DFT results

We ran r2SCAN on La at the Mg position in Zn7MgSe8 (No. 216) (ordered alloy) and found that its r_min(La–Se), charge state q = +1 is 2.79 Å and its off-center displacement of La (charge state +1) is 0.78 Å.